GGA-PBEsol predicts that tungsten digermanide (space group I4/mmm) (remark: without LO-TO splitting) has a maximum zone-center phonon frequency (no LO-TO splitting) of 273 cm^-1.
In the lab, unstrained MnB2 (P6/mmm) shows an ordered moment of 2.6 μB (for Mn, 77 K). r²SCAN gives AlB2-type manganese diboride (uniaxial ε_[1-100] = +1.5%, ε⊥ = 0) a D(E) averaged from about 0.4 eV below to about 0.4 eV above EF of 0.141 states/eV per atom, a highest Gamma-point phonon wavenumber of the calculated cell of 891.8 cm^-1, a maximum site-projected spin moment of 3.036 μ_B, a total energy per atom referenced to zero strain of 2.998 meV atom⁻¹ and a longitudinal stress in uniaxial tension (+) or compression (−) of 7.953 GPa.
GGA-PBEsol gives the Zr-Mo-Al-Ga compound Zr4Mo4Al3Ga (space group Amm2) (ε_biax = -2.4% in the (001) plane) (remark: doubtful) a total energy per atom referenced to zero strain of 19.38 meV atom⁻¹.
r²SCAN predicts that C4CdHgN4S3Se (space group P1) has an electron band mass of 1.48 mₑ.
vdW-DF3-opt2 predicts that TiNbSe4 (space group P2/m) (-1% biaxial strain in the (001) plane) has a D(E) averaged from about 0.2 eV below to about 0.2 eV above EF of 0.492 states/eV per atom, a total energy per atom referenced to zero strain of 2.209 meV atom⁻¹ and a half-trace of the in-plane stress tensor (compression negative) of -1.606 GPa.
SCAN+rVV10 predicts that the beryllium zinc mercury telluride BeZnHgTe3 (space group Cc) has a mh* (harmonic average over directions) of 0.241 mₑ.
GGA-PBEsol predicts that Cu2ZnGeTeSe3 (space group P1) has a V/N of 22.6 Å³ per atom.
r²SCAN gives BiCuOTe (space group P4/nmm) a V/N of 19.6 Å³ per atom.